Simulation summary

Formula & Symmetry & Case & Method & Remark & Result \\
\hline
Nb$_{2}$W$_{3}$ & Fmmm & (001) biaxial strain, ε = -1.5% & PBEsol & - & electronic density of states near the Fermi level (within about 0.2 eV) 0.494 states/eV per atom; ΔE vs. the undeformed cell 10.09 meV atom⁻¹; average in-plane stress (σ$_{xx}$ + σ$_{yy}$)/2 (tensile > 0) -6.689 GPa \\
Mo$_{2}$Co$_{2}$NiSi$_{4}$ & P3m1 & - & LAK & - & electronic density of states near the Fermi level (within about 0.2 eV) 0.494 states/eV per atom \\
hcp Cd & P63/mmc & at 8 GPa & WC & - & electronic density of states near the Fermi level (within about 0.2 eV) 0.186 states/eV per atom; mean Fermi speed 15.04 10⁵ m/s; intraband plasma frequency ω$_{p}$ (isotropic average) 8.264 eV; unscreened plasma energy in the basal plane 7.587 eV; unscreened plasma frequency along c 9.473 eV; mean ρ$_{0}$ × λ over crystal directions 11.72 10⁻¹⁶ Ω m² \\
TaNbCN & Pm & -3% axial strain in the [100] direction & PBE & - & electronic density of states near the Fermi level (within about 0.2 eV) 0.607 states/eV per atom; ΔE vs. the undeformed cell 5.214 meV atom⁻¹; σ$_{uniaxial}$ (tensile > 0) -4.323 GPa \\
PtZnSb$_{3}$ & I4mm & - & LDA (VWN) & - & electronic density of states near the Fermi level (within about 0.2 eV) 0.518 states/eV per atom \\
Ta$_{3}$Ga & Pm$\bar{3}$n & - & r2SCAN & - & electronic density of states near the Fermi level (within about 0.2 eV) 1.322 states/eV per atom \\
Ti$_{4}$InAlO$_{2}$ & P$\bar{6}$m2 & (10$\bar{1}$0) biaxial strain, ε = -0.8% & optB88-vdW & - & electronic density of states near the Fermi level (within about 0.2 eV) 0.654 states/eV per atom \\
WReS$_{2}$Se$_{2}$ & R3m & - & PBE+D3(BJ) & - & electronic density of states near the Fermi level (within about 0.2 eV) 0.528 states/eV per atom \\
MnFeCoNi & P3m1 & - & PBEsol & - & electronic density of states near the Fermi level (within about 0.2 eV) 1.290 states/eV per atom; mean Fermi speed 2.497 10⁵ m/s; electron spin polarization in an energy window around E$_{F}$ -20.15 %; intraband plasma frequency ω$_{p}$ (isotropic average) 5.106 eV; unscreened plasma energy in the basal plane 5.432 eV; unscreened plasma frequency along c 4.383 eV \\
V$_{4}$Nb$_{2}$N$_{3}$ & C2/m & - & PBE & - & electronic density of states near the Fermi level (within about 0.2 eV) 0.574 states/eV per atom \\
Zr$_{3}$Ag & Pm$\bar{3}$m & (001) biaxial strain, ε = -0.5% & PBEsol & - & electronic density of states near the Fermi level (within about 0.2 eV) 1.296 states/eV per atom; mean Fermi speed 2.865 10⁵ m/s; ΔE vs. the undeformed cell 0.377 meV atom⁻¹; average in-plane stress (σ$_{xx}$ + σ$_{yy}$)/2 (tensile > 0) -0.531 GPa \\
PdAuAg$_{6}$ & P4/mmm & (001) biaxial strain, ε = -1.6% & r2SCAN & - & electronic density of states near the Fermi level (within about 0.2 eV) 0.205 states/eV per atom; ΔE vs. the undeformed cell 2.741 meV atom⁻¹; average in-plane stress (σ$_{xx}$ + σ$_{yy}$)/2 (tensile > 0) -1.845 GPa \\
ReSSe & R3m & - & r2SCAN & - & electronic density of states near the Fermi level (within about 0.2 eV) 0.670 states/eV per atom; mean Fermi speed 3.634 10⁵ m/s \\
RbSr$_{3}$AsSe$_{2}$ & P4/mmm & - & revPBE & - & electronic density of states near the Fermi level (within about 0.2 eV) 0.217 states/eV per atom \\
MoNb2N3 & P-3m1 & - & PBEsol & - & electronic density of states near the Fermi level (within about 0.2 eV) 0.569 states/eV per atom \\
V$_{3}$Mn$_{3}$Sn$_{2}$ & Pm & at 5 gigapascals & LDA & doubtful & electronic density of states near the Fermi level (within about 0.2 eV) 0.795 states/eV per atom; electron spin polarization in an energy window around E$_{F}$ 6.52 %; maximum site-projected spin moment 1.828 μB \\